formula & space group & case & theory & remark & result \\
\hline
c-silicon & - & Re on a lattice site (ReSi), charge +1, spin 1, about Td symmetry, nucleus: Si with 4 Si at 2.35 to 2.37 Å, 3.88 Å from the atom with the most spin, mean of 12 alike & HSE06 & a mean over unlike nuclei or directions & local spin population from Voronoi analysis 0.021 electrons; atomic s spin population ρ$_{s}$ (PAW sphere) 0.003 electrons; p-projected spin magnetization within the atom's PAW sphere 0.009 electrons \\
monoclinic hafnium oxide & P2$_{1}$/c & substitutional Ti impurity at the Hf site (TiHf), charge -2, spin 1, about C1 symmetry, nucleus: Hf with 7 O at 2.04 to 2.28 Å, 3.38 Å from the atom with the most spin & PBEsol on HSE06 geometries & - & local spin population from Voronoi analysis 0.025 electrons \\
zinc-blende SiGe & - & F in an interstitial position ($\mathrm{F_{i}}$), an ordered alloy, charge 0, spin 1/2, about Cs symmetry, nucleus: Ge with 4 Si at 2.38 to 2.41 Å, 3.27 Å from the atom with the most spin, mean of 2 alike & HSE06 & this charge is never the stable one & local spin population from Voronoi analysis 0.016 electrons; atomic s spin population ρ$_{s}$ (PAW sphere) 0.004 electrons; p-projected spin magnetization within the atom's PAW sphere -0.004 electrons; d-projected spin magnetization within the atom's PAW sphere 0.004 electrons \\
4H-silicon carbide & - & N–P complex (NC–PC), 4H polytype, charge +1, spin 1/2, on the hexagonal site of C and the hexagonal site of C, about C1 symmetry, nucleus: P with 4 Si at 2.15 to 2.20 Å, part of the defect, 2.2 Å from the atom with the most spin & r²SCAN on HSE06 geometries & sensitive to the k-mesh & local spin population from Voronoi analysis 0.015 electrons \\
α-quartz SiO2 & P3221 & C on Si's site next to interstitial Cu, charge 0, spin 1/2, about C2 symmetry, nucleus: Cu with 2 O at 1.78 Å and 1 C at 1.91 Å, part of the defect and with the most spin & HSE06 & - & local spin population from Voronoi analysis 0.636 electrons; atomic s spin population ρ$_{s}$ (PAW sphere) 0.005 electrons; p-projected spin magnetization within the atom's PAW sphere 0.018 electrons; d-projected spin magnetization within the atom's PAW sphere 0.594 electrons \\
hexagonal lanthanum oxide & - & substitutional Al impurity at the La site (AlLa), charge -1, spin 1/2, about Cs symmetry, nucleus: La with 7 O at 2.32 to 2.73 Å, 3.86 Å from the atom with the most spin, mean of 2 alike & HSE06 & the cell is far too small for this state & local spin population from Voronoi analysis 0.005 electrons; d-projected spin magnetization within the atom's PAW sphere 0.003 electrons; N$_{f}$↑ − N$_{f}$↓ in the atom's PAW sphere 0.002 electrons \\
β-silicon nitride & - & Mg–O complex (MgSi–ON), charge +1, spin 1, on the N site with 3 Si at a mean 1.74 Å, about C1 symmetry, nucleus: Si with 4 N at 1.71 to 1.74 Å, 1.74 Å from the atom with the most spin & r²SCAN on HSE06 geometries & - & local spin population from Voronoi analysis -0.002 electrons \\
zinc-blende GaP & F-43m & vacancy of Ga next to a vacancy of P, charge -1, spin 1/2, about Cs symmetry, nucleus: Ga with 3 P at 2.33 to 2.34 Å, with the most spin, mean of 2 alike & DD-PBE0 on HSE06 geometries & this charge is never the stable one & local spin population from Voronoi analysis 0.237 electrons \\